Simulation summary

Ti at the Σ = 9 (221)[1-10] symmetric tilt grain boundary in bcc W (solute in place of W, solute density per area 1.11 nm⁻²) was studied in r²SCAN + Landauer transport (remark: this method missed its lab check on pure metals' clean boundaries; may not be converged), where its specific resistance added to the clean boundary's equals 0.030 fΩ m², its specific resistance equals 1.87 fΩ m², its mean electron reflection probability equals 60.9 % and its Landauer conductance per area equals 0.3253 ×10¹⁵ S/m².

Within PBEsol + Landauer transport, Mg at the Σ17 [001] (530) STGB in Mo (bcc) (solute in place of Mo, solute density per area 1.15 nm⁻²) (remark: the same calculation in r2SCAN missed its lab check on pure metals' clean boundaries; may not be converged) is found to have a specific resistance added to the clean boundary's of 0.071 fΩ m², a specific resistance of 0.882 fΩ m², a mean electron reflection probability of 52.2 % and a Landauer conductance per area of 0.5916 ×10¹⁵ S/m².

Ni at the Σ5 (001) twist grain boundary in fcc Rh (substituting for Rh, 2.77 solute atoms per nm²) was studied in PBEsol + Landauer transport (remark: the same calculation in r2SCAN missed its lab check on pure metals' clean boundaries; what a magnetic solute adds depends strongly on the functional; the functionals differ on the solute's moment; may not be converged; its magnetic state is unsure), where its specific resistance added to the clean boundary's equals 0.041 fΩ m², its specific resistance equals 0.463 fΩ m², its mean electron reflection probability equals 52.2 % and its Landauer conductance per area equals 1.129 ×10¹⁵ S/m².

Within r²SCAN + Landauer transport, Ta_Al substitution at the Σ3 (111)[1-10] STGB in CsCl-type RuAl (3.24 solutes per nm² of boundary) (remark: this method missed its lab check on pure metals' clean boundaries; the solute hardly binds there; the solute's site lies off the boundary plane; may not be converged) is found to have a specific resistance added to the clean boundary's of -0.13 fΩ m², a specific resistance of 1.38 fΩ m², a mean electron reflection probability of 65.7 % and a Landauer conductance per area of 0.4764 ×10¹⁵ S/m².